* As$_{3}$Se$_{4}$ (No. 12): r2SCAN+rVV10 ρ 5.54 g cm⁻³, E$_{compound}$ − E$_{competing}$ phases 123 meV per atom, atomization energy per atom 2.86 eV per atom, total density of states (TDOS) at E$_{F}$ 0.23 per eV per atom
* ZnMg$_{3}$Se$_{4}$ (No. 31): DFT (r2SCAN) bulk modulus B$_{0}$ 53 GPa